one Cr atom on free-standing monolayer 1T-HfS2 with one S vacancy in the upper face
functional: r²SCAN+rVV10
remark: not checked against measurements; assumes that the spin changes freely
top-to-bottom penetration barrier (Eb) from the as-landed adsorbed state: 2.07 eV
out-of-plane diffusion barrier across the sheet from the bottom side, from the landing site: 2.07 eV